formula, symmetry, functional, remark, highest Γ-point phonon frequency [cm^-1]
monoclinic Sr2YMoO6, P2_1/c, r2SCAN+U, without LO-TO splitting, 779
C4H4CdN10, Pbcn, r2SCAN+rVV10, without LO-TO splitting, 3595
trigonal BiInMoO6, P-31c, r2SCAN, has imaginary modes; without LO-TO splitting, 736
langbeinite-type K2Zn2Be3F12, -, r2SCAN, has imaginary modes; without LO-TO splitting, 922
Zn5Te4S, Imm2, r2SCAN+rVV10, without LO-TO splitting, 301
monoclinic FeV2Se4, Cm, r2SCAN+U, without LO-TO splitting, 279
CsZn2HP2O8, Cmce, r2SCAN, has imaginary modes; without LO-TO splitting, 1481
monoclinic ScGaAl2S6, C2/c, r2SCAN, without LO-TO splitting, 476
Ag3SeO3F3, R3, r2SCAN, without LO-TO splitting, 702
orthorhombic yttrium tritelluride, Cmcm, r2SCAN+rVV10, without LO-TO splitting, 161
Ag2GeTeO6, R3, r2SCAN, without LO-TO splitting, 682
cubic CuMgCr4Se8, F-43m, r2SCAN, without LO-TO splitting, 310
orthorhombic potassium tetrabromoaluminate, Pnna, r2SCAN+rVV10, without LO-TO splitting, 420
hexagonal PrCdTl, P6_3/mmc, r2SCAN, has imaginary modes; without LO-TO splitting, 142
ReO2F3, P21/c, r2SCAN+rVV10, without LO-TO splitting, 1077
orthorhombic CuAl, Pnma, r2SCAN, without LO-TO splitting, 356